First-principles data

Calculations on a regular Si-Si bond with added H and OH near the interface of nitrided SiO2 on Si(001) (1.2 Å into the Si from interface 1) with DFT-HSE06 (remark: one site in one model) yield a spin-only total magnetic moment of the supercell, charge state +1 of 1 Bohr magnetons and a largest Hirshfeld-projected spin on any one atom, an Si atom, charge state +1 of 0.10 Bohr magnetons.

With DFT-HSE06, we obtain for a regular O atom (as a self-trapping site) near the interface of amorphous HfO2 on amorphous In3GaZn2O8 (z = 6.2 Å into a-HfO2 (z = 0 at interface 2), bonding neighbors: 2 Hf) (remark: one site in one model) a spin-only total magnetic moment of the supercell, charge state +2 of 0.00 Bohr magnetons.